Calculated properties

According to r²SCAN, the Ni6SnTe2 (100) surface in I4mm (3.7 Å film) has a mean distance to the nearest neighbour of 2.423 Å, a distance between the film's outermost nuclei of 3.284 Å and a shortest distance between two atoms of 2.299 Å.

According to HSE06, the K2Na2HgAs2 (0001) surface in R-3m (9.4 Å film) has a mean distance to the nearest neighbour of 2.916 Å, a distance between the film's outermost nuclei of 7.131 Å and a shortest distance between two atoms of 2.488 Å.

According to r²SCAN, the (100) surface of Ag2CuSn in Pmmn (6.9 Å film) has a mean distance to the nearest neighbour of 2.827 Å, a distance between the film's outermost nuclei of 4.961 Å and a shortest distance between two atoms of 2.772 Å.

At the r²SCAN+D3(BJ) level, a 2D form of SnSb3Te6 in Cm (1 layer) shows a mean distance to the nearest neighbour of 3.002 Å, a height between the outermost atoms of 7.412 Å, a lattice constant a of 4.223 Å and a lattice constant b of 7.375 Å.

According to r²SCAN, the (001) surface of BaCa in P4/nmm (9.0 Å film) has a mean distance to the nearest neighbour of 4.027 Å, a distance between the film's outermost nuclei of 6.652 Å and a shortest distance between two atoms of 3.865 Å.

At the PBEsol level, a slab model of the (11-20) surface of Hf4Sb2AsP (about 8 Å thick, with Bi for the outermost P) shows a mean distance to the nearest neighbour of 2.623 Å, a height between the outermost atoms of 7.062 Å and a distance from a replaced site to the nearest atom of the rest of the film of 2.880 Å.

At the r²SCAN level, the Zr3C (11-20) surface in R-3m (6.5 Å film) shows a mean distance to the nearest neighbour of 2.378 Å, a distance between the film's outermost nuclei of 4.867 Å and a shortest distance between two atoms of 2.116 Å.

According to PBEsol, a (101) film of Ti3Mo2Zn (about 9 Å thick ({310} on the underlying cubic axes), with V for the outermost Ti) has a mean distance to the nearest neighbour of 2.539 Å, a height between the outermost atoms of 7.518 Å and a distance from a replaced site to the nearest atom of the rest of the film of 2.334 Å.